Formula  System  Theory  Remark  Result
bare AlN (10-10) substrate  N atom (in C10H24N3W; bonded to 2 C and W, and to Al of the surface) of reacted W(NtBu)2(NMe2)2 (split into C10H24N3W (on Al and N) and C2H6N (on Al)), adsorption density 0.59 nm⁻²  r²SCAN ΔSCF on r²SCAN+rVV10 geometries  not checked against measurements; other products may be lower  N 1s chemical shift referenced to N bonded to 2 C and W in gaseous bis(tert-butylimido)bis(dimethylamido)tungsten 0.62 eV; initial-state part of the N 1s shift (relative to N bonded to 2 C and W in gaseous W(NtBu)2(NMe2)2) 1.51 eV; final-state (screening) part of the N 1s shift (relative to N bonded to 2 C and W in gaseous W(NtBu)2(NMe2)2) -0.89 eV
(001)-oriented anatase TiO$_{2}$ after surface hydroxylation (4.7 × 10¹⁴ terminal OH groups/cm²)  N atom (in C6H18N3Zr; bonded to 2 C and Zr) of the adsorbed product of the step O-H* + Zr(NMe2)4 → O-Zr(NMe2)3* + HNMe2, adsorption density 0.78 nm⁻²  PBEsol ΔSCF on r²SCAN+rVV10 geometries  not checked against measurements; the real surface's full reconstruction is left out; the product may have lower forms  change in N 1s binding energy from that of N bonded to 2 C and Zr in tetrakis(dimethylamino)zirconium vapour 0.16 eV
SiO$_{2}$/Si$_{3}$N$_{4}$ interface  N atom (bonded to 1 N at 1.51 Å and 2 Si at 1.72 to 1.82 Å; 2.6 Å from the defect's centre; 3.5 Å into the amorphous Si3N4 from the interface) at interstitial O (charge 0; 2.4 Å into the amorphous Si3N4 from the interface) in a stack  r²SCAN ΔSCF on HSE06 geometries  atoms' shifts narrowly missed their lab check; one small model of the interface; atoms move off their sites  ΔBE (N 1s, same atom, with defect minus without) 0.85 eV